Computed values

Compound & Space group & System & Theory & Remark & Quadrupolar coupling constant χ of oxygen-17 [MHz] & Spin density integrated over the atom's Voronoi cell [electrons] \\
\hline
HfO$_2$ & Pca2$_1$ & Zr-for-Hf substitution (Zr$_{\mathrm{Hf}}$), charge -1, spin 1/2, about C1 symmetry, nucleus: O with 3 Hf at 2.03 to 2.16 Å, 3.54 Å from the atom with the most spin & r²SCAN on HSE06 geometries & the electron may be partly the host's own & 1.68 & 0.054 \\
HfZrO4 & Pc & Mn on Hf's site, polar orthorhombic phase, Hf and Zr in alternate (001) planes, charge 0, spin 3/2, about C1 symmetry, nucleus: O with 1 Mn at 1.85 Å and 2 Zr at 2.06 to 2.23 Å, 1.85 Å from the atom with the most spin & r²SCAN on HSE06 geometries & - & -4.97 & 0.023 \\